- otherwise H-covered Si(110), band of the bend of SiH bonded to Ge and two Si (2 modes per cell) at the reacting site after the step BH3(g) → BH2* + H* (at two bonded surface atoms (bare Ge and bare Ge)), 1.3 nm² cell: rev-vdW-DF2 (remark: not checked against measurements; the product may have lower forms) IR intensity per cell from the dynamic dipole normal to the surface 1.6 km/mol
- gas-phase proton-transfer reaction MoCl3F2 + HF → MoCl2F3 + HCl: transition-state theory with Eckart tunneling on PBE0-D3(BJ)//ωB97X-D3(BJ) (remark: the same calculation in ωB97M-V missed its lab check on rates; overstated, as the saddle lies below the reactants) log10 k_HPL at 100 °C (k in cm³/molecule/s) -13.2, log10 k_HPL at 200 °C (k in cm³/molecule/s) -13.2, log10 k_HPL at 300 °C (k in cm³/molecule/s) -13.2, log10 k_HPL at 400 °C (k in cm³/molecule/s) -13.1
- AlN(10-10) with 1 ML NH2 atop surface Al and 1 ML H atop surface N (one per site), band of the Hf-N stretch of NH bonded to Al and Hf (one mode per cell) at the reacting site after the step N-H* + N-Hf(NH2)3* → (N)2Hf(NH2)2* + NH3 (earlier: HfCl4 binds at N-H and loses Cl as HCl, then NH3 replaces the grafted group's Cl with NH2, releasing HCl (three times)), A_cell = 0.9 nm²: r2SCAN+rVV10 (remark: not checked against measurements; the product may have lower forms; less sure, as it couples to atoms that were held) IR intensity per cell from the dynamic dipole normal to the surface 2.6 km/mol
- Ge dangling bond (backed by two Ge and one Si) with added Cl near the interface of SiO2 on relaxed Si0.25Ge0.75(001), distance from interface 2 into the Si0.25Ge0.75: 0.5 Å: HISS (remark: one site in one model; the site was built around H, so may be tight; a lower structure may be missing; not checked against measurements) binding energy of Cl relative to a free Cl atom (positive if bound), charge state 0 before and after binding 3.32 eV, binding energy (BE) relative to gas-phase atomic Cl (EF − E_VBM = 0 in Si0.25Ge0.75, positive means bound) 3.32 eV, binding energy with respect to free atomic chlorine for a mid-gap Fermi level in Si0.25Ge0.75 (positive means favourable) 3.07 eV, binding energy with respect to free atomic chlorine for a Fermi level at the Si0.25Ge0.75 conduction-band edge (positive means favourable) 2.51 eV
- zinc-blende GaAs [F-43m], interstitial As, net spin 0 μB at charge +1 and 1 μB at charge 0, in a metastable form at charge 0: r2SCAN + one-dimensional multiphonon theory with HSE06 coupling (remark: one vibration describes it poorly; other routes probably dominate; such values missed their lab check badly, and real capture can be far faster) electron capture cross-section σn at 300 K via direct multiphonon emission, defect charge q = +1 before capture 5.4e-19 cm²
- tetragonal rutile SnO2, Rh_Sn, charge 0, spin 1/2, about D2h symmetry, nucleus: Sn with 6 O at 2.06 to 2.07 Å, 3.7 Å from the atom with the most spin, mean of 4 alike: HSE06 ∫(ρ↑ − ρ↓) dV over the atom's Voronoi cell 0.000 electrons
- the aqueous cleavage of the Si-N bond of Si(NHSiH3)3-NH2 (a cluster model of silicon nitride) by water (helped by HF), 3 further explicit waters, etchant at 1 mol/L, associative path: LC-ωPBE-D3(BJ)/SMD//B3LYP-D4 (remark: this method missed its lab check; another of the molecules may react from a side branch more easily; ωB97M-V's Si-N barriers are far below those from measured etch rates) largest free energy barrier at 25 °C measured from the reactants or any preceding minimum 46.7 kJ mol⁻¹, lg(k/s⁻¹) per bond from Eyring theory at 25 °C and c(etchant) = 1 mol/L 4.6
- one adsorbed tungsten atom at a step with a triangular microfacet (B type) on the (111) surface of iridium: r2SCAN+rVV10 (remark: the adatom is metastable, as it's lower once it enters or rearranges the surface; the program warned about an electronic state) nearest-neighbour distance to Ir at the foot of the step 2.46 Å, Bader charge at the foot of the step 1.00 e, magnitude of the Hirshfeld spin moment at the step's foot 0.00 μ_B
- amorphous In-Ga-Zn-O (In:Ga:Zn = 3:2:1), O atom (bonded to 1 Ga and 2 Zn; 3.73 Å from the defect) at interstitial H (charge +1; as a hydroxyl; nearest metals Ga at 2.5 Å, In at 2.6 Å, Ga at 2.6 Å, In at 2.7 Å and In at 2.8 Å): r²SCAN (remark: such values missed their lab check; a learned potential made the glass) ¹⁷O QCC (C_Q) 5.42 MHz, quadrupolar asymmetry parameter ηQ 0.24
- bare amorphous HfO2 surface, etch step *OH + *OH → *O + H2O(g) (H2O forming from OH and a neighbouring OH; once the site has reacted with 2 HBr), A = 1.19 nm² per surface cell: RPBE//r2SCAN+rVV10 (remark: not checked against measurements; a higher saddle may lie on the way; one patch of a glass that a learned potential made; the initial surface may have a lower form) overall energy barrier, desorption included (largest energy rise from any state to any later state) 1.27 eV
- a-In-Ga-O (cation ratio In:Ga = 3:1), O atom (bonded to 4 In at 2.13 to 2.30 Å), defect-free quenched configuration #5: HSE06 on r2SCAN geometries (remark: such values missed their lab check; a learned potential made the glass) ¹⁷O QCC (C_Q) -2.36 MHz
- unpassivated (110) face of rutile-structured TiO2, ordered monolayer of the phosphonic acid C18H39O3P (R-PO(OH)2 → RPO3H* + H*, R = octadecyl, H* on a surface anion), 5.23 molecules/nm², 2 per cell: r2SCAN+rVV10 on rev-vdW-DF2 geometries (remark: not checked against measurements; sensitive to the slab's thickness; not every molecule is bonded to the surface; protons moved, so the layer isn't quite the equation's product) monolayer formation energy per molecule from the uncoated substrate and the vapor (negative values favorable) -3.50 eV
- single O vacancy in the near-interface region of an amorphous SiO2/(010)-oriented β-Ga2O3 structure, 0.4 Å into the amorphous SiO2 from interface 1, at a site bonded to 2 Ga + 1 Si, Fermi level at the VBM of β-Ga2O3, against O2 molecules: HISS (remark: one site in one model; not converged with the cell's size; not checked against measurements) ΔHf (q = +2) -2.69 eV, ΔHf (q = +1) 1.79 eV
- melt-quenched amorphous InGaZnO4 (quench rate 3 K/ps), O atom (bonded to 3 Ga at 1.82 to 2.01 Å), defect-free quenched configuration #6: HSE06 on r2SCAN geometries (remark: such values missed their lab check; a learned potential made the glass) ¹⁷O QCC (C_Q) 4.96 MHz
- P21/c ZrO2 with 6.25% of the cations replaced by Ba and 12.5% by Ta, zero stress, one Zr26Ta4Ba2O64 special quasirandom structure (SQS): r²SCAN (remark: not checked against measurements) energy relative to the polar orthorhombic Pca2_1 phase -55.2 meV per formula unit
- heavily lead-doped 3C-SiC (F-43m, doping concentration 3.0×10²¹ cm⁻³, 6.25% Si-site substitution), periodically doped with neutral impurities, r2SCAN cell parameters from before doping, excluding SOC: LAK on r2SCAN geometries (remark: not checked against measurements) doping-induced shift of the lowest sublevel of the split valence band edge -0.804 eV, spectral weight w of the lowest-lying state split from the VB edge 13 %, valence band edge shift due to doping (second split component from the bottom) 0.085 eV, second-lowest-sublevel spectral weight of the split valence band edge Ev 79 %
- a-In-Zn-O (cation ratio In:Zn = 2:1), O atom (of a hydroxyl; neighbours Zn at 2.03 Å (which has 5 O), Zn at 2.05 Å (4 O), Zn at 2.18 Å (6 O); H at 0.971 Å; 0.97 Å from the defect) at interstitial H (charge -1; as a hydroxyl; nearest metals Zn at 2.4 Å, Zn at 2.5 Å, Zn at 2.5 Å, Zn at 2.6 Å and In at 3.0 Å): r2SCAN ΔSCF (remark: a learned potential made the glass; it may ionize in a larger cell; metals trap two of the electrons, and in HSE06 such forms are almost never as stable as charge +1; without the cell's charged background, about 0.2 eV higher per unit of positive charge) O 1s core-level binding energy shift relative to the O average in the defect-free film 0.80 eV
- (111) face of bare gold, ordered monolayer of the thiol C11H22S (R-SH → RS* + ½ H2, R = undec-10-enyl), 5.49 molecules/nm², 2 per cell: r2SCAN+rVV10 on rev-vdW-DF2 geometries (remark: not checked against measurements; without the metal adatoms that real thiolates bind; without the herringbone reconstruction) monolayer formation energy per molecule from the uncoated substrate and the vapor (negative values favorable) -1.34 eV
- aqueous conversion of [Sn(C3H2O4)(OH)]⁻ (distorted trigonal pyramidal, singlet, ligand bound by 2 carboxyl O) to [Sn(C3H3O4)(OH)2]⁻ (trigonal pyramidal, singlet, ligand bound by 1 carboxyl O, protonated at carboxyl O), balanced by liquid water; ligand, in any protonation state: malonate: r2SCAN-D4/SMD//B3LYP-D4 with no outer waters (remark: not checked against measurements) standard Gibbs free energy change at 25 °C 24.4 kJ mol⁻¹
- W at the Cu(111)/TiN(111) coincidence interface with Ti-terminated TiN, A = 0.66 nm² per solute, coincidence lattice of 4:3 surface meshes, azimuthal rotation 30°, TiN strained by -2.4% and -2.4%: r²SCAN (remark: not checked against measurements; an idealized interface, with no sites tried inside the TiN) segregation energy at the most stable site, relative to a substitutional site in bulk Cu (negative = favorable segregation) -0.94 eV
- reaction ZrCpCl2* → ZrCl2* + (Cp)* on Al-terminated D023-ZrAl3(110): rev-vdW-DF2 (remark: this method missed its lab check; only an estimate, as no saddle converged) barrier height from the adsorbed reactant to the transition state 1.65 eV
- gas-phase proton-transfer reaction In(CH3)3 + PH3 → In(CH3)2(PH2) + CH4: transition-state theory with Eckart tunneling on CCSD(T)//ωB97X-D3(BJ) (remark: the same calculation in ωB97M-V missed its lab check on rates; its basis overbinds saddles with such heavy atoms, so the barrier is probably too low) log10 k_HPL at 100 °C (k in cm³/molecule/s) -28.8, log10 k_HPL at 200 °C (k in cm³/molecule/s) -25.7, log10 k_HPL at 300 °C (k in cm³/molecule/s) -23.6, log10 k_HPL at 400 °C (k in cm³/molecule/s) -22.1
- CN* on SiCl-precovered Ni-terminated δ-Ni2Si(100) (cell axes ordered b < a < c, 8.6 SiCl per nm²), lateral cell area: 1.05 nm²: rev-vdW-DF2 (remark: the layer has a lower arrangement that the search missed) shortest C-Ni distance (adsorbate C, surface Ni) 1.82 Å, shortest N-Ni distance (adsorbate N, surface Ni) 2.01 Å, intra-adsorbate C–N bond length 1.19 Å
- isolated Ta atom on suspended defect-free single-layer 2H-WSe2, strained 2% biaxially in tension: rev-vdW-DF2 on r2SCAN+rVV10 geometries (remark: the same calculation in r2SCAN+rVV10 missed its lab check) E_ads at the most favorable site, referenced to the isolated atom, positive for binding 4.52 eV